Calculated properties

Calculations on a surface Mo atom (bonded to O and 10 Mo, and to F of the adsorbate; 1.1 Å below the adsorbate-free surface's top heavy atom; one of 2 alike) beside intact adsorbed WF6 on Mo(110) with half a monolayer of O adsorbed at three-fold hollows in a (2×1) pattern (coverage 0.89 × 10¹⁴ cm⁻²) with r²SCAN on r²SCAN+rVV10 geometries yield a Bader charge of Mo (ground state) of 0.48 e and a Bader charge of Mo (with the core hole, counting its charge) of 0.06 e.